Calculated properties

| Crystal | Symmetry | Method | Remark | Magnetic moment per atom [μ_B/atom] |
|---|---|---|---|---|
| tetragonal NNa3Pr | P4/nmm, No. 129 | r²SCAN | 4f moments left out | 0.00 |
| ScIrO3 | R3c | r²SCAN | - | 0.00 |
| monoclinic AlIn2N3 | Cc, No. 9 | r²SCANh | - | 0.00 |
| rhombohedral Nb3Ti | R-3m, No. 166 | r²SCAN | the magnetic order is undecided | 0.00 |
| trigonal B2S4W | P3, No. 143 | r²SCAN+rVV10 | - | 0.00 |
| orthorhombic AuMnO5Tl | Pbam, No. 55 | r²SCAN+U | - | 0.00 |
| tetragonal As4CdIn2Si | I-42m, No. 121 | r²SCAN+rVV10 | - | 0.00 |
| LaRh3O6 | C2/m | r²SCAN | - | 0.00 |
| orthorhombic Ba2GaRbSe4 | Pnma, No. 62 | r²SCAN | - | 0.00 |
| orthorhombic As3Lu4Se | Cmmm, No. 65 | PBEsol | - | 0.00 |
| orthorhombic Al2GaMoNb4 | Fmmm, No. 69 | r²SCAN | - | 0.00 |
| hexagonal lead telluride | P63/mmc, No. 194 | r²SCAN | - | 0.00 |